DFT results

crystal; symmetry; case; method; remark; result
ordered In0.125Al0.875N; Cm, No. 8; interstitial carbon, alloy with ordered site occupancies; r2SCAN with HSE06 band edges; a lower state may be missing; "highest stable charge 4 e; lowest stable charge -2 e"
zinc-blende InP; F-43m; interstitial H; HSE06; -; "highest stable charge 1 e; lowest stable charge -1 e"
alpha-GeSe; Pnma; Cu on Ge's site; DD-RSH-CAM; this method missed its lab check; "highest stable charge 0.00 e; lowest stable charge -1 e"
alpha-quartz silicon dioxide; P3221, No. 154; carbon at the silicon position; HSE06; "the carriers may be the host's own; a charge may not be stable"; highest stable charge 2 e
disilicon dinitride oxide; Cmc21, No. 36; iron at the silicon position; r2SCAN with HSE06 band edges; "a further charge may be stable; this method missed its lab check"; "highest stable charge 1 e; lowest stable charge -2 e"
substrate-free 1L 1T-SnS2 containing an intralayer Co interstitial; -; -; dielectric-dependent range-separated hybrid r2SCAN; a further charge may be stable; "highest stable charge 2 e; lowest stable charge -1 e"
wurtzite beryllia; P63mc, No. 186; lithium at the beryllium position; r2SCAN with HSE06 band edges; "a further charge may be stable; this method missed its lab check"; "highest stable charge 0.00 e; lowest stable charge -1 e"
tungstic oxide; P21/c, No. 14; interstitial carbon; r2SCAN with HSE06 band edges; "a lower state may be missing; a further charge may be stable"; "highest stable charge 4 e; lowest stable charge 3 e"
t-hafnium dioxide; -; nitrogen at the oxygen position; HSE06; "a further charge may be stable; not checked against measurements"; "highest stable charge 5 e; lowest stable charge -1 e"
2H-tungsten diselenide; -; interstitial iron; HSE06; "a lower state may be missing; a charge may not be stable; this method missed its lab check"; highest stable charge 2 e
α-TeO2; P41212; Mo on Te's site; HSE06; -; "highest stable charge 2 e; lowest stable charge -2 e"
fluorite cerium(IV) oxide; -; indium at the cerium position; r2SCAN with HSE06 band edges; "a further charge may be stable; this method missed its lab check"; "highest stable charge 2 e; lowest stable charge -1 e"
wurtzite aluminum nitride; -; interstitial argon; DD-RSH-CAM; "the carriers may be the host's own; a lower state may be missing; this method missed its lab check"; "highest stable charge 2 e; lowest stable charge 0.00 e"
C-type scandium(III) oxide; -; titanium at the scandium position, substitutional site 8a, coordination number 6 with O ligands, mean bond length at the site 2.12 Å; HSE06; this method missed its lab check; "highest stable charge 1 e; lowest stable charge -1 e"
diamond cubic silicon; -; interstitial chlorine; DD-RSH-CAM; "a lower state may be missing; this method missed its lab check"; "highest stable charge 1 e; lowest stable charge 0.00 e"
B4C; Cm; interstitial F; HSE06; "a lower state may be missing; this method missed its lab check"; "highest stable charge 1 e; lowest stable charge -1 e"
Pb2ZrTiO6; R3m; Cu on Ti's site; DD-RSH-CAM; "a further charge may be stable; this method missed its lab check"; "highest stable charge 1 e; lowest stable charge -3 e"
wurtzite cadmium(II) sulfide; -; iron at the cadmium position; DD-RSH-CAM; this method missed its lab check; "highest stable charge 1 e; lowest stable charge 0.00 e"
ZnInGaO4; R3m; Ba on In's site; r2SCAN with HSE06 band edges; "a further charge may be stable; this method missed its lab check"; "highest stable charge 0.00 e; lowest stable charge -1 e"
α-gallia; R-3c, No. 167; carbon at the gallium position; HSE06; this method missed its lab check; "highest stable charge 1 e; lowest stable charge 0.00 e"
diamond (carbon); -; substitutional cobalt dopant; DD-RSH-CAM; this method missed its lab check; "highest stable charge 1 e; lowest stable charge -2 e"
FeSi-type RuSi; P213; interstitial Zn; DD-RSH-CAM; "a lower state may be missing; a further charge may be stable; a charge may not be stable; this method missed its lab check"; highest stable charge 2 e
Zn2SnO4; P4122; Al on Zn's site, on the 4a site with 6 O neighbours at a mean 2.13 Å; DD-RSH-CAM; "a further charge may be stable; this method missed its lab check"; "highest stable charge 1 e; lowest stable charge 0.00 e"
1T-hafnium disulphide; P-3m1, No. 164; nitrogen at the sulfur position; HSE06; "a further charge may be stable; not checked against measurements"; "highest stable charge 0.00 e; lowest stable charge -1 e"
diamond-cubic germanium; Fd-3m, No. 227; substitutional manganese dopant; DD-RSH-CAM; "a further charge may be stable; this method missed its lab check"; highest stable charge 0.00 e
HfZrO4; Cmmm; interstitial F; HSE06; "a lower state may be missing; the guest may have taken a host atom's site; this method missed its lab check"; highest stable charge 1 e
Al7BN8; Cm, No. 8; carbon at the aluminum position, ordered alloy, Wyckoff position 4b, coordinated by 4 N at an average distance of 1.90 Å; HSE06; this method missed its lab check; "highest stable charge 1 e; lowest stable charge -1 e"
hexagonal lanthanum(III) oxide; P-3m1, No. 164; ruthenium at the lanthanum position; r2SCAN with HSE06 band edges; "a further charge may be stable; the carriers may be the host's own; a charge may not be stable"; highest stable charge 5 e
ferroelectric lithium tantalate; R3c, No. 161; tin at the tantalum position; DD-RSH-CAM; "the carriers may be the host's own; a charge may not be stable; this method missed its lab check"; highest stable charge 3 e
bixbyite dysprosium(III) oxide; -; interstitial lithium; HSE06; "a lower state may be missing; the carriers may be the host's own; a further charge may be stable; this method missed its lab check"; "highest stable charge 1 e; lowest stable charge 0.00 e"
B-tantalum(V) oxide; -; rhodium at the tantalum position; DD-RSH-CAM; "the carriers may be the host's own; a charge may not be stable"; highest stable charge 3 e
ordered Ga0.125Al0.875N; Cm, No. 8; tungsten at the gallium position, alloy with ordered site occupancies; DD-RSH-CAM; a further charge may be stable; "highest stable charge 3 e; lowest stable charge -2 e"